Simulation summary

AlVO4 (space group P-1), neutral V vacancy, site 2i at 0.0 0.5 0.76, V-rich | DFT (r2SCAN) | E_f: 12.4 eV
Cu2FeGeSe4 (space group I-42m, #121), neutral copper vacancy (V(Cu)), μ_Cu at the Cu-rich limit | DFT (r2SCAN) | E_f: 0.4 eV
HfZr3O8 (space group P1, #1), neutral hafnium vacancy (V(Hf)), μ_Hf at the Hf-rich limit | DFT (r2SCAN) | E_f: 15.6 eV
Nb4BC2 (space group Cmcm, #63), neutral niobium vacancy (V(Nb)), 8f site at (0, 0.27, 0.62), Nb-rich conditions | DFT (r2SCAN) | E_f: 4.1 eV
Ba3HfF10 (space group Cmcm, #63), neutral hafnium vacancy (V(Hf)), μ_Hf at the Hf-rich limit | DFT (r2SCAN) | E_f: 22.1 eV
SnGeO4 (space group I4_1md, #109), neutral tin vacancy (V(Sn)), μ_Sn at the Sn-rich limit | DFT (r2SCAN) | E_f: 11.2 eV
MgZnO2 (space group R-3m), neutral Zn vacancy, Zn-rich | DFT (r2SCAN) | E_f: 5.4 eV
BaSc2Si3O10 (space group P2_1/m, #11), neutral oxygen vacancy (V(O)), 4f position, fractional coordinates 0.46, 0.14, 0.17, O-rich chemical potential | DFT (r2SCAN) | E_f: 5.6 eV
Ca2Si5N8 (space group Cc), neutral N vacancy, site 4a at 0.49 0.14 0.93, N-rich | DFT (r2SCAN) | E_f: 4.7 eV
RhAs2 (space group P2_1/c, #14), neutral arsenic vacancy (V(As)), Wyckoff 4e, x = 0.34, y = 0.63, z = 0.13, arsenic-rich growth conditions | DFT (r2SCAN) | E_f: 3.1 eV
Ni21Ge2B6 (space group Fm-3m, #225), neutral nickel vacancy (V(Ni)), under Ni-rich growth conditions, 4a site at x = 0, y = 0, z = 0 | DFT (r2SCAN) | E_f: 0.7 eV
NiRhCuZn (space group F-43m, #216), neutral copper vacancy (V(Cu)), μ_Cu at the Cu-rich limit | DFT (r2SCAN) | E_f: 0.3 eV
Ta4AlC3 (space group P63/mmc), neutral Ta vacancy, site 4e at 0 0 0.16, Ta-rich | DFT (r2SCAN) | E_f: 2.8 eV
TaPd9In2 (space group P4/mmm, #123), neutral indium vacancy (V(In)), μ_In at the In-rich limit | DFT (r2SCAN) | E_f: 3.4 eV
LiZn(CO3)(OH) (space group Pmn2_1, #31), neutral hydrogen vacancy (V(H)), μ_H at the H-rich limit | DFT (r2SCAN) | E_f: 3.1 eV
NiBi (space group Cmcm, #63), neutral nickel vacancy (V(Ni)), μ_Ni at the Ni-rich limit | DFT (r2SCAN) | E_f: -0.3 eV
Al2CTe (space group I-42d, #122), neutral carbon vacancy (V(C)), μ_C at the C-rich limit | DFT (r2SCAN) | E_f: 2.3 eV
YMgGa (space group P-62m, #189), neutral gallium vacancy (V(Ga)), under Ga-rich growth conditions, 1a site at x = 0, y = 0, z = 0 | DFT (r2SCAN) | E_f: 2.5 eV
Co4Ga3Al (space group P4/mmm, #123), neutral gallium vacancy (V(Ga)), 1c position, (x, y, z) = (0.5, 0.5, 0), gallium-rich environment | DFT (r2SCAN) (remark: ends as Co on Ga's site beside a vacancy of Co) | E_f: 1.2 eV
orthorhombic La2Ti2O7 (space group Cmc2_1, #36), neutral oxygen vacancy (V(O)), under O-rich growth conditions, 4a site at x = 0, y = 0.38, z = 0.81 | DFT (r2SCAN) | E_f: 5.7 eV
Ca3BN3 (space group P4/mmm, #123), neutral nitrogen vacancy (V(N)), 1c position, (x, y, z) = (0.5, 0.5, 0), nitrogen-rich environment | DFT (r2SCAN) | E_f: 3.0 eV
Ru2Ge3 (space group Pbcn), neutral Ge vacancy, site 8d at 0.17 0.07 0.59, Ge-rich | DFT (r2SCAN) | E_f: 2.9 eV
hexagonal La2O2S (space group P-3m1), neutral La vacancy, La-rich | DFT (r2SCAN) | E_f: 11.5 eV
filled skutterudite LaFe4P12, neutral phosphorus vacancy (V(P)), μ_P at the P-rich limit | DFT (r2SCAN) | E_f: 2.6 eV
Zr5Os4Ag (space group P4/mmm), neutral Os vacancy, site 2h at 0.5 0.5 0.1, Os-rich | DFT (r2SCAN) | E_f: 1.6 eV
rock salt NbN, neutral nitrogen vacancy (V(N)), μ_N at the N-rich limit | DFT (r2SCAN) | E_f: 0.7 eV
ZrW2O8 (space group P213), neutral O vacancy, site 4a at 0.48 0.48 0.48, O-rich | DFT (r2SCAN) | E_f: 4.9 eV
Y5Rh2In4 (space group Pbam, #55), neutral yttrium vacancy (V(Y)), under Y-rich growth conditions, 2a site at x = 0, y = 0, z = 0 | DFT (r2SCAN) | E_f: 1.9 eV
Zn4B6O13 (space group I-43m, #217), neutral zinc vacancy (V(Zn)), μ_Zn at the Zn-rich limit | DFT (r2SCAN) | E_f: 6.7 eV
delta-TaN, neutral tantalum vacancy (V(Ta)), μ_Ta at the Ta-rich limit | DFT (r2SCAN) (remark: Another defect let the crystal relax to a form that is 58 meV per atom lower, so the crystal is unstable at 0 K, and these numbers are for the undistorted form) | E_f: -1.8 eV
Y4SiSe3 (space group I4/mmm, #139), neutral silicon vacancy (V(Si)), μ_Si at the Si-rich limit | DFT (r2SCAN) | E_f: 2.9 eV
Ca4Bi2Te (space group I-42d, #122), neutral bismuth vacancy (V(Bi)), μ_Bi at the Bi-rich limit | r2SCAN+rVV10 | E_f: 4.0 eV